DFT results

Pt3S2Se4 [C2/m]; PBE+D3(BJ); shortest center-to-vertex distance in the S coordination polyhedron 2.411 Å; largest S–ligand distance in the first coordination shell 2.411 Å
monoclinic W3S5Se [Cm]; PBE+D3(BJ); shortest center-to-vertex distance in the S coordination polyhedron 2.405 Å; largest S–ligand distance in the first coordination shell 2.412 Å
rhombohedral CuGaSTe [R3m], +2% uniaxial strain along [0001], other dimensions held; DFT-PBEsol (remark: doubtful); shortest center-to-vertex distance in the S coordination polyhedron 2.227 Å
VSn3S8 [P2/m]; PBE+D3(BJ); shortest center-to-vertex distance in the S coordination polyhedron 2.362 Å; largest S–ligand distance in the first coordination shell 2.598 Å